Formula	Symmetry	Functional	Result
PdP$_{3}$O$_{9}$	P$\bar{1}$, #2	r²SCAN	electron effective mass along an axis tilted 11 degrees from [111] 8.4 mₑ; electron effective mass along an axis tilted 32 degrees from [1$\bar{1}$$\bar{1}$] 24 mₑ
C$_{2}$H$_{7}$N$_{4}$SBr	P$\bar{1}$, #2	r2SCAN+rVV10 shifted to the HSE06 gap	refractive index n (λ → ∞) 1.81; optical dielectric constant 3.29; optical constant n at 589 nm 1.86; Δn (long-wavelength limit) 0.330; birefringence Δn at 589 nm 0.373; Abbe no. 24
HoReB$_{4}$	Pbam, #55	r²SCAN	real part of the dielectric function at 633 nm 7.9; imaginary part of the dielectric constant at a wavelength of 633 nm 16
MgRu$_{2}$O$_{6}$	P4$_{2}$/mnm, #136	r²SCAN	mean Bader basin volume V$_{Bader}$ of Mg 4.6 Å³; mean Bader basin volume V$_{Bader}$ of Ru 9.8 Å³; mean Bader basin volume V$_{Bader}$ of O 11.9 Å³